{"compound": "CuAgCdGeSe2Te2", "space_group": "P1", "method": "DFT (r2SCAN)", "excess enthalpy over a mechanical mixture of C2 Ag2CdGeSe2Te2 and C2 Cu2CdGeSe2Te2 [meV per atom]": -0.035}
{"compound": "Cu3AgCd2Ge2Se4Te4", "space_group": "P1", "method": "hybrid DFT (HSE06)", "excess enthalpy over a mechanical mixture of C2 Ag2CdGeSe2Te2 and C2 Cu2CdGeSe2Te2 [meV per atom]": 3.954}